Calculated properties

Compound & Symmetry & Case & Functional & Remark & Result \\
\hline
yttrium- and tantalum-codoped HfO$_2$, space group Pbcn (No. 60), cation-site fractions 6.25% Y and 6.25% Ta & - & in-plane lattice fixed to the polar phase's (001) plane at -2% biaxial strain, most stable orientation of this phase, one Hf$_{28}$Y$_2$Ta$_2$O$_{64}$ special quasirandom structure & r2SCAN+rVV10 & - & effective coordination number of O 2.8; mean bond length of O 2.072 Å \\
otherwise hydrogen-terminated Si(001) 2x1 surface & - & reaction SiCl4(g) → SiCl3* + Cl* (dissociative adsorption) at neighbouring atoms of two dimers in one row (bare Si and bare Si), surface cell area 2.36 nm² & transition-state theory on rev-vdW-DF2//r2SCAN+rVV10 & r2SCAN+rVV10 missed its lab check on barriers & log10 of the rate constant of crossing the barrier in s⁻¹ (from the adsorbed state, 800 °C) 11.4; log10 of the rate constant of crossing the barrier in s⁻¹ (from the adsorbed state, 1000 °C) 11.5 \\
reaction AlH(iPr-amd)* → Al(iPr-amd)* + H* on Al/Cu-terminated θ-CuAl2(101) & - & iPr-amd: N,N'-diisopropylacetamidinate & optB88-vdW//rev-vdW-DF2 & this method puts whole depositions too far uphill & reaction energy (each species adsorbed separately) 0.05 eV \\
gas-phase dissociative electron attachment e⁻ + Si(GeH3)(NMe2)3 → Si(NMe2)3⁻ + GeH3 & - & - & PBE0-D3(BJ)//ωB97X-D3(BJ) & not checked against measurements & thermochemical threshold energy at 0 K 2.23 eV \\
monoclinic ZrO$_2$ & - & silicon at the zirconium position paired with chlorine at the oxygen position, charge 0, spin 1/2, on the O site with 3 Zr at a mean 2.09 Å, about C1 symmetry, nucleus: Zr with 6 O at 2.11 to 2.30 Å and 1 Cl at 2.54 Å, with the most spin & r2SCAN on HSE06 geometries & this charge is never the stable one & net spin on the atom (in its Voronoi cell) 0.313 electrons \\
zinc-blende CdTe & F-43m & F on Te's site, charge -1, atom: Cd with 1 Cd at 2.78 Å, 3 Te at 2.98 to 3.19 Å and 1 F at 3.16 Å, 2.1 Å from the defect & PBEsol ΔSCF on r2SCAN geometries & such values missed their lab check, which had only other elements & core-level Cd 3d binding-energy shift (relative to the perfect crystal) -0.59 eV \\
CHF3 adsorbed on bare MgO(100) & - & coverage 0.71 per nm², intact & HSE06-D3//r2SCAN+rVV10 & not checked against measurements & adsorption energy (negative if bound) -0.33 eV \\
inverse spinel SnZn$_2$O$_4$ & P4$_1$22 & hydrogen interstitial & DD-RSH-CAM & - & distance from the H atom to its nearest neighbour, O (charge +1) 0.97 Å \\